Simulation summary

At the r²SCAN level, Cu$_2$YbGe$_2$ [I4/mmm, no. 139] shows a D(E$_F$) of 0.48 per eV per atom.